Computed values

## Zr₉O₂N₄(112̄6) (P3̄c1, No. 165)
r²SCAN results
WF: 2.91 eV

## Zr4N5 (C2/m), (201) surface
r²SCAN results
WF: 3.17 eV

## ZrTaN₂(100) (P4/mmm, No. 123)
LDA results
WF: 2.84 eV

## YPt₈P₂(112̄) (C2/m, No. 12)
r²SCAN results
WF: 5.01 eV

## Hf₃O(011̄2) (R3̄c, No. 167)
r²SCAN+rVV10 results
WF: 3.84 eV

## Ta₄SiC₂(101̄0) (P6₃/mmc, No. 194)
r²SCAN results
WF: 4.10 eV

## BaPt(112̄4) (P6₃/mmc, No. 194)
r²SCAN results
WF: 2.43 eV

## full-Heusler Ru₂VGe(110)
r²SCAN results
WF: 4.51 eV

## MnSi₂(101) (P4/mmm, No. 123), spin-unpolarized
r²SCAN results
WF: 4.52 eV

## L21 CeCu₂In(310)
r²SCAN results
WF: 3.58 eV

## GdMnAl₄(100) (Cmcm, No. 63)
r²SCAN results
WF: 3.98 eV

## Zr₅N₄(101̄4) (P3̄m1, No. 164)
r²SCAN results
WF: 2.55 eV

## RePt8 (I4/mmm), (301) surface
r²SCAN results
WF: 5.62 eV

## Ba₂ZnGa(100) (P2₁/m, No. 11)
r²SCAN results
WF: 2.78 eV

## DyNiGa₂(021) (Cmcm, No. 63), spin-unpolarized
r²SCAN results
WF: 3.62 eV

## Mg₄Ag₅In(001) (P4/mmm, No. 123)
r²SCAN results
WF: 4.21 eV

## HfZr4N (C2/c), (10-1) surface
r²SCAN results
WF: 3.21 eV

## Sc₄Ir₃Zn(116) (I4/mmm, No. 139)
r²SCAN results
WF: 3.68 eV

## Mn₂CoAl₂B₂(061) (Cmmm, No. 65)
r²SCAN results
WF: 4.69 eV

## Hf₅Si₃(0001) (P6₃/mcm, No. 193)
r²SCAN results
WF: 3.41 eV

## Li₁₂Cd₆In(31̄2̄1) (R3̄, No. 148)
r²SCAN results
WF: 3.04 eV

## Pd₇Au₄Hg(120) (P1̄, No. 2)
RPBE results
WF: 4.98 eV

## Sr₂IrSi(100) (Pnma, No. 62)
r²SCAN results
WF: 1.89 eV

## Nb₅Ge₃C(213̄2) (P6₃/mcm, No. 193)
r²SCAN results
WF: 4.16 eV

## Sr₂CuGeSi₂(111) (Fmmm, No. 69)
PBEsol results
WF: 3.18 eV

## Ti3NbAl2 (P-3m1), (10-12) surface
r²SCAN results
WF: 4.33 eV

## Mn₂FeGe₃(001) (Cmmm, No. 65)
r²SCAN results
WF: 4.94 eV

## CrB-type VB(010) (Cmcm, No. 63)
r²SCAN results
WF: 3.81 eV

## ZrTaTc₂(331) (Fm3̄m, No. 225)
r²SCAN results
WF: 4.00 eV

## PbSe2 (I4/mcm), (301) surface
PBEsol results
WF: 4.86 eV

## Ti₂VPd(110) (Fm3̄m, No. 225)
r²SCAN results
WF: 4.30 eV

## TiV₄W(011) (C2/m, No. 12)
r²SCAN results
WF: 3.73 eV